{"compound": "Y₄PdPt₂", "space_group": "R3̄m", "method": "r2SCAN", "EFG V_zz (Pt) [×10²¹ V/m²]": 0.84, "electric field gradient asymmetry η at the platinum nucleus": 0.00}
{"compound": "BaZnO2", "space_group": "P3121", "system": "Cl on O's site, in the growth that favours it most", "method": "r²SCAN with HSE06 band edges", "remark": "further charges may be stable", "defect formation energy at the valence band maximum (q = +1) [eV]": -1.10}
{"compound": "Mn2ZnN", "space_group": "Cmcm", "method": "r²SCAN with spin–orbit coupling", "magnetic anisotropy constant K [MJ/m³]": 0.082, "magnetocrystalline anisotropy energy [meV per magnetic atom]": 0.012}
{"compound": "CaIrCuSi₂", "space_group": "I4̄m2", "system": "193Ir Mössbauer resonance", "method": "r2SCAN", "nuclear quadrupole splitting of Ir [mm/s]": -2.06, "EFG V_zz (Ir) [×10²¹ V/m²]": -13.4, "electric field gradient asymmetry η at the iridium nucleus": 0.00}
{"compound": "MnCr₂TiO₆", "space_group": "R3", "method": "r2SCAN", "Curie point [K]": 186, "mean-field estimate of the ordering temperature [K]": 275, "Weiss constant θ [K]": -287, "bandwidth of the spin-wave dispersion [meV]": 40, "D_sw [meV Å²]": 647, "exchange stiffness coefficient [pJ/m]": 2.5}
{"compound": "NbO₂I", "space_group": "Pnma", "method": "HSE06 with spin–orbit coupling", "thermopower S (undoped, a direction, 900 K) [μV K⁻¹]": 430, "intrinsic Seebeck coefficient along the c axis at 900 K [μV K⁻¹]": 3}
{"compound": "SrCuNpS₃", "space_group": "Cmcm", "method": "r2SCAN", "opposite-spin valence band edge below the VBM [eV]": 1.32, "CBM offset between the two spin channels [eV]": 0.41}
{"compound": "trigonal PtSe₂(0001)/4H SiC(0001)A stack", "method": "r²SCAN+rVV10", "remark": "this method failed a lab check: work of separation", "work of separation [J/m^2]": 1.12}
{"compound": "Sc₃OsC₄", "space_group": "C2/m", "method": "r2SCAN", "EFG V_zz (Os) [×10²¹ V/m²]": 39.4, "electric field gradient asymmetry η at the osmium nucleus": 0.24, "magnitude of the Os quadrupole coupling constant [MHz]": 820, "Os NQR frequency ν_NQR (highest line) [MHz]": 414}
{"compound": "RbMo(SO₄)₂", "space_group": "P3̄", "system": "evaluated at temperature T = 300 K", "method": "r²SCAN+U", "a-axis lattice thermal conductivity [W/(m·K)]": 1.9, "κ_L,b [W/(m·K)]": 1.9, "lattice thermal conductivity along [001] [W/(m·K)]": 0.66}
{"compound": "KBi₃O₄I₂", "space_group": "Amm2", "method": "r²SCAN shifted to the HSE06 gap", "direct absorption edge (α = 10 μm⁻¹) [eV]": 3.70}
{"compound": "La3RhAuO", "space_group": "P21/m", "system": "197Au Mössbauer spectrum", "method": "r2SCAN", "nuclear quadrupole splitting of Au [mm/s]": 1.35, "EFG V_zz (Au) [×10²¹ V/m²]": 12.5, "electric field gradient asymmetry η at the gold nucleus": 0.36}
{"compound": "Ruddlesden-Popper Ba₂ZrO₄", "space_group": "I4/mmm", "system": "Zr-site Nb (Nb_Zr), at the defect's most favorable μ limit", "method": "r²SCAN with HSE06 band edges", "remark": "further charges may be stable", "defect formation energy at the valence band maximum (q = +1) [eV]": -3.83, "defect formation energy at the valence band maximum (q = -1) [eV]": 4.65, "defect formation energy at the valence band maximum (q = -2) [eV]": 9.40}
{"compound": "a-ZnSnO₃", "system": "Co interstitial (Coᵢ)", "method": "HSE06", "remark": "this method missed its lab check; a learned potential made the glass; often inside a band", "standard deviation over sites of the vertical charge transition level above the VBM, charge +2 to +3 [eV]": 0.21}
{"compound": "La4SbP2", "space_group": "Cmcm", "method": "r²SCAN+rVV10", "magnetic moment per atom [μB per atom]": 0.00}
{"compound": "Ni2Ir", "space_group": "C2/m", "system": "193Ir Mössbauer spectrum", "method": "r2SCAN", "nuclear quadrupole splitting of Ir [mm/s]": -0.83, "EFG V_zz (Ir) [×10²¹ V/m²]": -5.03, "electric field gradient asymmetry η at the iridium nucleus": 0.69}
{"compound": "Mg₃Si₄O₁₀(OH)₂", "space_group": "P1̄", "system": "evaluated at temperature T = 300 K", "method": "r²SCAN+rVV10", "median τ_ph (heat carriers, lowest-κ direction) [ps]": 28}
{"compound": "SrB₁₂H₁₂", "space_group": "P31c", "system": "evaluated at temperature T = 600 K", "method": "r2SCAN", "a-axis lattice thermal conductivity of a single 100 nm grain [W/(m·K)]": 0.78, "lattice thermal conductivity κ_L of an individual 100 nm crystallite along the b axis [W/(m·K)]": 0.78, "lattice thermal conductivity along the c axis within a single 100 nm grain [W/(m·K)]": 0.94}
{"compound": "BaPtSb", "space_group": "P6₃/mmc", "method": "r²SCAN+rVV10", "daylight transmission at 10 nm thickness [%]": 47}
{"compound": "Ba5Zn4", "space_group": "C2/m", "method": "r2SCAN", "atomic volume [Å³/atom]": 36.4}
{"compound": "Sr2MgIrGa2", "space_group": "Ibam", "method": "r2SCAN", "EFG V_zz (Ir) [×10²¹ V/m²]": 3.34, "electric field gradient asymmetry η at the iridium nucleus": 0.49, "magnitude of the Ir quadrupole coupling constant [MHz]": 66.0, "Ir NQR frequency ν_NQR (highest line) [MHz]": 34.3}
{"compound": "LaCoPO", "space_group": "P4/nmm", "method": "r²SCAN with spin–orbit coupling", "μ_orb of Co (spins ∥ c) [μB]": 0.015}
{"compound": "Cd5TeSe4", "space_group": "P3m1", "system": "electrons", "method": "r²SCAN with spin–orbit coupling", "remark": "The undoped crystal's own electrons and holes change the coefficient by 10 μV/K or more up to 10¹⁸ per cm³ at 600 K and up to 10¹⁹ at 900 K, and the second set's often at heavier doping and lower temperature too. Those values hang on the gap, and on giving electrons and holes the same relaxation time. r2SCAN usually makes a gap too narrow. HSE06 gives these bands a gap of 0.58 eV", "peak relaxation-time-normalized power factor at 900 K with S at least 100 μV K⁻¹ in absolute value [×10¹⁰ W/(m K² s)]": 4.4}
{"compound": "BaFe₂P₂", "space_group": "I4/mmm", "method": "r²SCAN with spin–orbit coupling", "μ_orb of Fe (spins ∥ c) [μB]": 0.050, "orbital moment μ_L of Fe with magnetisation parallel to [110] [μB]": 0.058}
{"compound": "CsCrSnCl₆", "space_group": "P312", "method": "r²SCAN with spin–orbit coupling", "μ_orb of Cr (spins ∥ c) [μB]": -0.017, "orbital magnetic moment of chromium with spins along the a axis [μB]": -0.018}
{"compound": "NiPd₄Cu₅", "space_group": "P4/mmm", "method": "r²SCAN with spin–orbit coupling", "magnetic anisotropy constant K [MJ/m³]": -0.21, "magnetocrystalline anisotropy energy [meV per magnetic atom]": -0.17}
{"compound": "Tl₃Fe₂Cl₈", "space_group": "P1̄", "method": "HSE06", "highest Fe on-site moment magnitude within atom-centered spheres [μB]": 4.06, "highest Cl on-site moment magnitude within atom-centered spheres [μB]": 0.17}
{"compound": "Bi2Ge3Te6", "space_group": "R-3m", "method": "r²SCAN with spin–orbit coupling", "remark": "The undoped crystal's own electrons and holes change the coefficient by 10 μV/K or more up to 10¹⁸ per cm³ at 300 K, up to 10²⁰ at 600 K and up to 10²⁰ at 900 K, and the second set's often at heavier doping and lower temperature too. Those values hang on the gap, and on giving electrons and holes the same relaxation time. r2SCAN usually makes a gap too narrow. HSE06 gives these bands a gap of 0.19 eV", "intrinsic Seebeck coefficient at 600 K with DOS scattering [μV K⁻¹]": -27, "intrinsic Seebeck coefficient at 900 K with DOS scattering [μV K⁻¹]": -39}
{"compound": "Ba₃Mg₄Zn₄", "space_group": "I4̄3m", "method": "r2SCAN", "E_coh [eV/atom]": 1.81, "N(E_F) [per eV per atom]": 0.83, "bare electronic specific heat coefficient γ [mJ/(mol K²)]": 21.6, "calculated density [g/cm^3]": 3.97}
{"compound": "La₆RuSn₂", "space_group": "P6̄2m", "method": "r2SCAN", "EFG V_zz (Ru) [×10²¹ V/m²]": 2.28, "electric field gradient asymmetry η at the ruthenium nucleus": 0.00, "magnitude of the Ru quadrupole coupling constant [MHz]": 25.4, "Ru NQR frequency ν_NQR (highest line) [MHz]": 7.62, "EFG V_zz (Sn) [×10²¹ V/m²]": -1.66, "electric field gradient asymmetry η at the tin nucleus": 0.00}
{"compound": "tetragonal DyNbO₄", "system": "Nb-site Ti (Ti_Nb)", "method": "r²SCAN with HSE06 band edges", "remark": "further charges may be stable; 4f levels left out", "E(+/-) - E_VBM [eV]": 1.04, "E_CBM - E(+/-) [eV]": 4.41}
{"compound": "SrSbO₂F", "space_group": "P2₁/m", "method": "r2SCAN", "root-mean-square displacement of oxygen atoms along a at 298 K [Å]": 0.156, "root-mean-square displacement of oxygen atoms along b at 298 K [Å]": 0.090, "u_rms of O along c at 298 K [Å]": 0.111, "root-mean-square displacement of fluorine atoms along a at 298 K [Å]": 0.117, "root-mean-square displacement of fluorine atoms along b at 298 K [Å]": 0.112, "u_rms of F along c at 298 K [Å]": 0.136}